Computed values

| Formula | System | Functional | Remark | O 1s core-level shift (CLS) from the mean O binding energy in the pristine film [eV] |
|---|---|---|---|---|
| low-density non-crystalline InGaZnO4 (mass density 5.53 g/cm³) | O atom (neighbours Ga at 1.82 Å (which has 4 O), Zn at 1.96 Å (4 O), In at 2.05 Å (5 O)), quenched, defect-free, sample ID 2 | LAK ΔSCF on r2SCAN geometries | not checked against measurements; a learned potential made the glass | 0.21 |